Simulation summary

P substituting for Si (site 8 of 10) in SnGeSi10 (Cm) (5% P) was studied in r2SCAN meta-GGA, where its calculated energy gap between occupied and unoccupied states equals 0.000 eV.
Within HSE06 hybrid DFT, a Ta-on-W substitution in 2H-WSe2 (P63/mmc) (biaxial ε_∥ = +0.8% on (0001), 25% Ta) (remark: doubtful: the moment doesn't fit the electron count, so bands are partly filled on this k-mesh) is found to have a calculated energy gap between occupied and unoccupied states of 0.000 eV, a total magnetization of the cell of 0.516 μB and a largest atomic spin magnetic moment of 0.332 μB.
Within DFT (PBE), a vanadium-on-Mn substitution in orthorhombic LiCoMnO4 (Imma) (1/4 substitution) is found to have a calculated energy gap between occupied and unoccupied states of 0.000 eV.
An Au-on-Cd substitution (site 1 of 3) in trigonal ordered Cd0.75Hg0.25Se (P3m1) (1/12 substitution) was studied in PBE+D3, where its calculated energy gap between occupied and unoccupied states equals 0.000 eV.
A neutral vacancy on the Se sublattice (site 2 of 6) in trigonal ordered W0.5Mo0.5Se1.5Te0.5 (P3m1) (36 atoms per supercell) was studied in PBE+D3(BJ), where its calculated energy gap between occupied and unoccupied states equals 0.000 eV.
Within PBE+D3(BJ), a Si-on-Ga substitution in trigonal ordered In0.75Ga0.25Se (P3m1) (1/4 substitution) is found to have a calculated energy gap between occupied and unoccupied states of 0.000 eV.
tetragonal InAs (I-4m2) ((001) biaxial strain, ε_∥ = -3%) was studied in DFT (PBEsol), where its calculated energy gap between occupied and unoccupied states equals 0.000 eV.
Within DFT (PBE), a Ca-on-Sr substitution (12-fold site) in tetragonal ordered Ba1.5Sr1.5PbO (P-4m2) (Ca doping level: 8.33%) is found to have a calculated energy gap between occupied and unoccupied states of 0.000 eV.
A neutral Al interstitial in Ga2AlP3 (P-1) (24-atom cell) was studied in DFT (PBE), where its calculated energy gap between occupied and unoccupied states equals 0.000 eV.
Within PBE0, an O-on-Cl substitution in orthorhombic KCl (Immm) (-1% biaxial strain in the (110) plane, 1/16 doping) is found to have a calculated energy gap between occupied and unoccupied states of 4.332 eV, a total magnetization of the cell of 1 μB and a largest atomic spin magnetic moment of 0.737 μB.
Within LAK, a neutral vacancy on the W sublattice in hexagonal ordered W0.5Mo0.5Te2 (P-6m2) (24 atoms per supercell) is found to have a calculated energy gap between occupied and unoccupied states of 0.000 eV.
Within DFT (PBEsol), a Ga-on-Sn substitution in cubic CsRbSnI6 (F-43m) (1/4 substitution) is found to have a calculated energy gap between occupied and unoccupied states of 0.000 eV.
Within DFT (PBE), monoclinic TaAs2 (C2/m) is found to have a calculated energy gap between occupied and unoccupied states of 0.000 eV.
trigonal Zn2PBr (P3m1) was studied in r²SCAN+rVV10, where its calculated energy gap between occupied and unoccupied states equals 0.216 eV.
Within DFT-LDA, a neutral vacancy on the P sublattice (next to 1 Ga and 3 In) in trigonal GaIn2P2As (P3m1) (24 atoms per supercell) (remark: doubtful: the moment doesn't fit the electron count, so bands are partly filled on this k-mesh) is found to have a calculated energy gap between occupied and unoccupied states of 0.000 eV.
Within PBEsol0, a P-on-S substitution (next to 2 Cd and 2 Zn) in orthorhombic Cd2ZnS3 (Imm2) (1/15 substitution) is found to have a calculated energy gap between occupied and unoccupied states of 1.206 eV, a total magnetization of the cell of 1 μB and a largest atomic spin magnetic moment of 0.298 μB.
Within r2SCAN meta-GGA, a S-on-N substitution in cubic Ga4PN3 (P-43m) (1/12 substitution) is found to have a calculated energy gap between occupied and unoccupied states of 0.000 eV.
A neutral Ga vacancy (site 1 of 4) in Ga4Te3S (P3m1) (under -2% of biaxial strain in the (0001) plane, 32-atom cell) was studied in LDA+SOC, where its calculated energy gap between occupied and unoccupied states equals 0.000 eV.
Within rSCAN, cubic Ca3Cu8 (Im-3m) is found to have a calculated energy gap between occupied and unoccupied states of 0.000 eV.
A Sn-on-P substitution (site 2 of 5) in monoclinic ordered Ga0.5Al0.5P0.625As0.375 (Cm) (1/10 substitution) was studied in r²SCAN0, where its calculated energy gap between occupied and unoccupied states equals 0.000 eV.
An Al-on-Ge substitution (site 2 of 3) in trigonal SiGe5C6 (P31m) (Al doping level: 20%) was studied in DFT (PBEsol), where its calculated energy gap between occupied and unoccupied states equals 0.000 eV.
Within PBE+D3(BJ), neutral Ga on the Te site (site 1 of 2) in trigonal ordered GaTe0.5Se0.5 (P3m1) (32 atoms per supercell) (remark: doubtful: the moment doesn't fit the electron count, so bands are partly filled on this k-mesh) is found to have a calculated energy gap between occupied and unoccupied states of 0.000 eV.
Within r2SCAN meta-GGA, trigonal Sn2Si4C3Ge3 (P3m1) is found to have a calculated energy gap between occupied and unoccupied states of 0.000 eV.
Bi substituting for Te (site 2 of 4) in PbSn4SeTe4 (Fmm2) (1 in 12) was studied in DFT (PBE), where its calculated energy gap between occupied and unoccupied states equals 0.000 eV.